Simulation summary

HSE06 predicts that tetragonal Ag1 Ba1 In2 Zn1 (I4mm) (using the BaMg<sub>2</sub>AgZn cell parameters) has a lowest optical phonon frequency at Γ (imaginary shown as negative) of 72.11 cm⁻¹.
PBEsol predicts that InGa3P2Sb2 (P3m1) has a lowest optical phonon frequency at Γ (imaginary shown as negative) of 36.19 cm⁻¹.